Calculations on an O vacancy with added F near the interface of amorphous HfO2 on amorphous Al2O3 (1.9 Å into the amorphous HfO2 from interface 1) with r2SCAN meta-GGA (remark: one site in one model; the glass itself may hold the carrier; a nearby site is lower; a lower state of another sort isn't counted; the same calculation in HSE06 missed its lab check) yield an E(+1/-1) − EV, with EV of amorphous HfO2 of 3.65 eV.
Calculations on the reaction Rh(C2H4)2(acac)* → Rh(C2H4)2* + acac* on Rh(211) precovered with 7.3 CO per nm² (1.78 nm² cell, acac: acetylacetonate) with rev-vdW-DF2 (remark: the barrier may be far too high, as the path may not begin at the reactant's lowest pose; a lower path may have been missed) yield a Rh–O distance in the transition state, breaking bond of 2.61 Å, a magnitude of the TS imaginary frequency with the slab atoms held fixed of 67 cm⁻¹, a Bader charge on the adsorbate in the transition state (net) of 0.18 e and a zero-point vibrational energy correction to the forward reaction barrier of -0.05 eV.
Calculations on the reaction Hf(acac)* + F* + Hacac(g) → Hf(acac)2* + HF(g) at a top Hf atom (originally bonded to 6 F; already out on the surface, 6.3 Å from its lattice site) on fluorinated (-111) surface of monoclinic HfO2 with 18.3 F atoms per nm² (1.31 nm² cell of a rebuilt version of the surface) with r2SCAN+rVV10 (remark: not checked against measurements; the surface has many rebuilt forms, and lower ones may exist; the surface is metastable, as it has a lower form) yield an energy change on ligand uptake of -0.77 eV.
With r2SCAN+rVV10, we obtain for the band of the antisymmetric deformation of CH3 bonded to Si (4 modes per cell) at the reacting site after the step O-H* + SiMe3(OEt) → O-SiMe2(OEt)* + CH4 on α-cristobalite SiO2(101) surface with 4.9 single silanol groups per nm² (cell area 1.6 nm²) (remark: such values missed their lab check in r2SCAN+rVV10; the product may have lower forms) an ω_harm (lowest mode of the band) of 1432 cm⁻¹ and a highest harmonic normal-mode frequency within the band of 1447 cm⁻¹.
Calculations on the etch step H(g) → H (on the site's own Si), with the surface's Si-Ge parted (the first reaction of H• near the Si-Ge back bond of (*Ge)(*GeCl)(*Si)SiCl) on Si0.5Ge0.5(100)-(2×1) with its dimer atoms each bearing one Cl (1.22 nm² surface cell) with transition-state theory on RPBE//r2SCAN+rVV10 (remark: r2SCAN+rVV10 missed its lab check on barriers; another bond may react more easily; one random arrangement of the alloy; semilocal DFT tends to lower or remove radicals' barriers; the saddle may be that of another motion) yield a common logarithm of the reaction frequency per free site in s⁻¹ at 25 °C, gas supplied at 1 Torr of 2.6, a common logarithm of the reaction frequency per free site in s⁻¹ at 250 °C, gas supplied at 1 Torr of 3.8 and a common logarithm of the reaction frequency per free site in s⁻¹ at 600 °C, gas supplied at 1 Torr of 4.5.
With RPBE at r2SCAN's lattice, we obtain for the C-Y pair (C_O–Y_Zr) in monoclinic ZrO2 (P21/c) (net charge 0, oxygen site of coordination number 3, defect symmetry C1) a length of the defect's C-O bond of 1.445 Å.
With LAK ΔSCF on r2SCAN geometries, we obtain for a Ga atom (with a share of the trapped electrons; neighbours O at 1.89, 1.95 and 1.95 Å; nearest metal In at 2.66 Å; 1.56 Å from the defect) at an O vacancy holding one H (charge -1; as H on metal; the missing O was bonded to 1 In, 1 Ga and 1 Zn; nearest metals Ga at 1.6 Å, In at 1.9 Å, Zn at 1.9 Å, Ga at 3.2 Å and In at 3.5 Å) in amorphous InGaZnO4 (cooled at 3 K/ps) (remark: not checked against measurements; a learned potential made the glass; metals trap two of the electrons, and in HSE06 such forms are almost never as stable as charge +1; includes a lasting rearrangement of the glass; without the cell's charged background, about 0.2 eV higher per unit of positive charge) a Ga 2p chemical shift in binding energy, referenced to the average of all Ga sites in the defect-free film of -0.17 eV.
With RPBE//rev-vdW-DF2, we obtain for CH2* dissociation to CH* + H* over Si-precovered, Si-terminated TaSi2(10-12) (15.7 adatoms/nm²) (surface cell area 1.53 nm²) (remark: not checked against measurements; the surface itself rearranges; the layer rearranges into a higher form than its reference, and a lower one may exist; an adsorbed state may be short-lived; the layer has a lower arrangement that the search missed; the layer is metastable) a ΔE of reaction with adsorbates at infinite separation of 0.43 eV.
With r2SCAN+rVV10//rev-vdW-DF2, we obtain for the reaction Hacac* → acac* + H* on Ni/Si-terminated NiSi(010) (axes b < a < c) (Hacac: acetylacetone (enol), acac: acetylacetonate) (remark: the same calculation in rev-vdW-DF2 missed its lab check) a forward activation barrier from the adsorbed reactant of 0.37 eV and a transition-state energy referenced to the vapour-phase reactant of -2.41 eV.
Calculations on a manganese adatom on iridium (100) with r2SCAN+rVV10 yield an adatom–Ir bond length (shortest) at the lowest-barrier diffusion transition state of 2.47 Å, a perpendicular height at the transition state for the most favourable hop, referenced to the clean surface's highest atom of 2.04 Å, a net Bader charge at the saddle point of the lowest-energy hopping path of 0.82 e and a magnitude of the Hirshfeld atomic spin population N↑ − N↓ of the adatom at the easiest hop's saddle point of 4.60 Bohr magnetons.
Calculations on an ordered monolayer of the phosphonic acid C12H11O3P (R-PO(OH)2 → RPO3H* + ½ H2, R = biphenyl-4-yl) on unmodified tantalum (110) (molecules packed at 5.21 per nm², 2 to a cell) with BEEF-vdW on rev-vdW-DF2 geometries (remark: this kind of calculation missed its lab check; such changes were mostly too negative; a proton has passed between the heads, so the equation gives their average form) yield a work function shift relative to the uncoated surface of -2.72 eV.
With DFT (PBEsol), we obtain for randomly placed W atoms on Rh sites in RhAl (Pm-3m) (6.1 per 100 lattice sites, or 12% of the Rh sites) a smallest nearest-neighbour separation between tungsten atoms of 2.46 Å, a smallest separation between any tungsten atom and its nearest rhodium neighbour of 2.96 Å, a smallest separation between any tungsten atom and its nearest aluminum neighbour of 2.52 Å, a smallest nearest-neighbour separation between rhodium atoms of 2.90 Å, a smallest separation between any rhodium atom and its nearest aluminum neighbour of 2.42 Å and a smallest nearest-neighbour separation between aluminum atoms of 2.75 Å.